Calculated properties

1. trigonal AlAs3Ga7N5 in P3m1: DFT-LDA density of states N(E) averaged over approximately E_F ± 0.4 eV 0.100 states/eV per atom
2. monoclinic Cd3HgS3Te in Pc: PET-OMat-S (machine-learned potential) polycrystalline shear wave velocity 1.679 km s⁻¹, Debye temperature from elastic wave velocities 183.7 K